With DFT (PBEsol), we obtain for PbS2 (I4/mcm) a cell volume per atom of 22.9 Å^3/atom.
Calculations on a zirconium-for-tantalum substitution (Zr_Ta) in orthorhombic TaTi₃Si₄ (Pmmm, #47) (1 in every 4 substituted) with MACE-MPA-0 (machine-learned potential) yield a substitutional energy of -0.58 eV.
Calculations on the (110) surface plane of zinc-blende cadmium(II) oxide (3.6 Å thin film) with PBE+D3 yield a conduction band minimum below the vacuum level of 4.57 eV.
With DFT (PBEsol), we obtain for the (001) surface plane of cubic zirconium mononitride (4.6 Å thin film) a workfunction of 2.61 eV. Experimentally, ZrN (Fm-3m) has a work function of 3.9 eV.
With r2SCAN meta-GGA, we obtain for a neutral vacancy on the tungsten sublattice (V_W) (8-fold site) in orthorhombic Nb₂W₃ (Fmmm, #69) (35-atom simulation cell, Nb-rich chemical potentials) a formation energy of 4.16 eV.
Calculations on monoclinic Al₇InP₂As₂Sb₄ (Cm, #8) with PBE+D3 yield an enthalpy of formation of -0.31 eV per atom.
With WC, we obtain for hexagonal TaNbC₂ (P6̄m2, #187) a mean density of states in a window of roughly ±0.2 eV centred on EF of 0.434 states/eV per atom and an average vF of 6.168 10⁵ m/s.
With PBE+D3(BJ), we obtain for ZrSn2PtSe8 (P2/m) a K0 of 34 GPa.
With rev-vdW-DF2, we obtain for monoclinic W₃MoS₅Te₃ (Pm, #6) a cell volume per atom of 21.1 Å^3/atom.
Calculations on the (001) surface of Ni3Sn4 (C2/m) (15.0 Å film) with PET-OMat-S (machine-learned potential) yield a surface energy of 0.85 J m-2.
With rev-vdW-DF2, we obtain for a sheet of CrBr3 (R-3) (1 layer) an average nearest-neighbor distance ⟨dNN⟩ of 2.502 Å, a vertical distance between the top and bottom atoms of 2.871 Å and a length of lattice vector a of 6.326 Å.
Calculations on C (Fd-3m) with DFT (PBEsol) yield a calculated largest spacing between adjacent energy levels near the Fermi level of 3.993 eV and a calculated electronic gap between occupied and empty levels of 3.993 eV. In experiments on it, the band gap is 5.5 eV (diamond, 298 K).
With vdW-DF-cx, we obtain for the (0001) surface of LaAu3 (P63/mmc) (7.1 Å film) (remark: doubtful: it includes the strain energy of another functional's geometry) a surface energy of 1.44 J m-2.
With DFT (PBE), we obtain for monoclinic Ag₃In₂BiO₆ (C2/m, #12) a K0 of 100 GPa.
Calculations on the (100) surface plane of tetragonal LiNiP (P4/nmm, #129) (5.6 Å thin film) with DFT (PBE) yield a mean density of states in a window of roughly ±0.2 eV centred on EF of 0.427 states/eV per atom.
With PBE+D3(BJ), we obtain for the (110) surface plane of β-gallium(III) nitride (8.0 Å thin film) a conduction band minimum below the vacuum level of 4.30 eV. In experiments on GaN (P63mc), the electron affinity is 4.1 eV (n-type).